Calculated properties

Nb2AsP (Imm2), (010) surface, 5.1 Å film by PBEsol -> density of states N(E) averaged over approximately EF ± 0.2 eV 0.944 states/eV per atom
CoFe (No. 187), (11-20) surface plane, 4.9 Å thick by r2SCAN (remark: doubtful) -> density of states N(E) averaged over approximately EF ± 0.2 eV 2.507 states/eV per atom
IrSn4 (Ccce) by PBE -> density of states N(E) averaged over approximately EF ± 0.2 eV 0.406 states/eV per atom
BCZr2 (No. 166), (10-10) surface plane, 5.8 Å thick by WC -> density of states N(E) averaged over approximately EF ± 0.2 eV 0.693 states/eV per atom
CoFe2 (No. 69), (001) surface plane, 12.1 Å thick by PBE -> density of states N(E) averaged over approximately EF ± 0.2 eV 0.793 states/eV per atom, electron spin polarization in an energy window around EF -55.54 %, largest local magnetic moment (spin contribution) 2.703 Bohr magnetons
Co2CrSi (Fm-3m), (110) surface, 8.0 Å film by r2SCAN -> density of states N(E) averaged over approximately EF ± 0.2 eV 0.715 states/eV per atom, electron spin polarization in an energy window around EF 57.37 %, largest local magnetic moment (spin contribution) 2.822 Bohr magnetons
WC-type NNb, (11-20) surface plane, 4.4 Å thick by PBEsol -> density of states N(E) averaged over approximately EF ± 0.2 eV 0.892 states/eV per atom
CoI2 (No. 164) by LDA -> density of states N(E) averaged over approximately EF ± 0.2 eV 1.341 states/eV per atom, Fermi-surface average of vF 1.698 10⁵ m/s, electron spin polarization in an energy window around EF 41.68 %, largest local magnetic moment (spin contribution) 1.059 Bohr magnetons